m-ZrO2, Hf atom occupying a Zr lattice site neighboring a F atom occupying an O lattice site, charge 0, spin 1/2, on the O site with 3 Zr at a mean 2.09 Å, about C1 symmetry, nucleus: Zr with 7 O at 2.04 to 2.28 Å, 3.37 Å from the atom with the most spin by PBEsol on HSE06 geometries (remark: not checked against measurements) => quadrupolar coupling constant of ⁹¹Zr -20.1 MHz